First-principles data

1. HfBeBi (P4/nmm): r2SCAN+rVV10 spin polarisation of the current, negative for the minority spin 0.00 %, root-mean-square Fermi velocity 5.55 10⁵ m/s, lowest plasma frequency of any direction 4.31 eV, resistivity times mean free path 14.7 10⁻¹⁶ Ω m², resistivity times mean free path, along the best axis 14.1 10⁻¹⁶ Ω m², resistivity times mean free path, along the worst axis 16.2 10⁻¹⁶ Ω m²
2. Y2B3 (Cmcm, no. 63): r2SCAN spin polarisation of the current, negative for the minority spin 0.00 %, lowest plasma frequency of any direction 2.25 eV, highest plasma frequency of any direction 4.58 eV, resistivity times mean free path 20.5 10⁻¹⁶ Ω m², resistivity times mean free path, along the best axis 11.4 10⁻¹⁶ Ω m², resistivity times mean free path, along the worst axis 43.6 10⁻¹⁶ Ω m²
3. CoBe2 (I4/mmm, no. 139): r2SCAN spin polarisation of the current, negative for the minority spin 0.00 %, lowest plasma frequency of any direction 5.20 eV, highest plasma frequency of any direction 5.94 eV, resistivity times mean free path 9.7 10⁻¹⁶ Ω m², resistivity times mean free path, along the best axis 8.9 10⁻¹⁶ Ω m², resistivity times mean free path, along the worst axis 10.2 10⁻¹⁶ Ω m²
4. SrPtZn3Ge (P-6m2): r2SCAN spin polarisation of the current, negative for the minority spin 0.00 %, lowest plasma frequency of any direction 3.94 eV, highest plasma frequency of any direction 5.81 eV, resistivity times mean free path 15.9 10⁻¹⁶ Ω m², resistivity times mean free path, along the best axis 11.2 10⁻¹⁶ Ω m², resistivity times mean free path, along the worst axis 20.1 10⁻¹⁶ Ω m²
5. Ti3Ge (Cmcm, no. 63): r2SCAN spin polarisation of the current, negative for the minority spin 0.00 %, lowest plasma frequency of any direction 1.65 eV, highest plasma frequency of any direction 1.87 eV, resistivity times mean free path 34.9 10⁻¹⁶ Ω m², resistivity times mean free path, along the best axis 31.5 10⁻¹⁶ Ω m², resistivity times mean free path, along the worst axis 41.3 10⁻¹⁶ Ω m²
6. Ca4GaSn3 (Pmm2, no. 25): r2SCAN+rVV10 spin polarisation of the current, negative for the minority spin 0.00 %, root-mean-square Fermi velocity 5.12 10⁵ m/s, lowest plasma frequency of any direction 1.05 eV, resistivity times mean free path 46.9 10⁻¹⁶ Ω m², resistivity times mean free path, along the best axis 24.2 10⁻¹⁶ Ω m², resistivity times mean free path, along the worst axis 176.1 10⁻¹⁶ Ω m²
7. Zr3In (Pm-3m, no. 221): r2SCAN spin polarisation of the current, negative for the minority spin 0.00 %, lowest plasma frequency of any direction 3.81 eV, highest plasma frequency of any direction 3.81 eV, resistivity times mean free path 14.8 10⁻¹⁶ Ω m², resistivity times mean free path, along the best axis 14.8 10⁻¹⁶ Ω m², resistivity times mean free path, along the worst axis 14.8 10⁻¹⁶ Ω m²
8. SrCu5P3 (Cmcm, no. 63): r2SCAN spin polarisation of the current, negative for the minority spin 0.00 %, lowest plasma frequency of any direction 2.21 eV, highest plasma frequency of any direction 4.32 eV, resistivity times mean free path 19.9 10⁻¹⁶ Ω m², resistivity times mean free path, along the best axis 12.7 10⁻¹⁶ Ω m², resistivity times mean free path, along the worst axis 41.7 10⁻¹⁶ Ω m²